First-principles data

1. Ag2SiS3 (Cmc21): r²SCAN electronic part of the relative permittivity (εel) 6.17, ε0 − ε∞ 3.12, refractive index (RI) 2.48, birefringence 0.068, normal-incidence reflectivity from ε∞ 0.182, electronic polarizability volume 19.3 Å³ per formula unit
2. BaMnPtO6 (P312, no. 149), at a temperature of 600 K: r²SCAN third-order anharmonic force in classically sampled thermal configurations as a percent of the harmonic force 21, four-phonon percentage of the total scattering rate of heat-carrying phonons 14, wave-like tunneling share of κL in percent 10
3. C6H12O14P2Zn (P-1, no. 2), p-type carriers: r2SCAN + spin-orbit coupling (remark: The holes are so heavy that they may hop rather than move in bands, which the calculation assumes) Seebeck coefficient at room temperature and a carrier concentration of 1e+18 cm⁻³ 726 μV K⁻¹, Seebeck coefficient at room temperature and a carrier concentration of 1e+19 cm⁻³ 528 μV K⁻¹, Seebeck coefficient at room temperature and a carrier concentration of 1e+20 cm⁻³ 331 μV K⁻¹, Seebeck coefficient at room temperature and a carrier concentration of 1e+21 cm⁻³ 144 μV K⁻¹
4. GaAlSb2 (R3m, no. 160): r2SCAN+rVV10 and r2SCAN frequency ω of the strongest infrared-active mode 320 cm⁻¹, intensity of the strongest infrared line 275 km/mol, total IR intensity 621 km/mol, frequency of the highest polar LO mode 332 cm⁻¹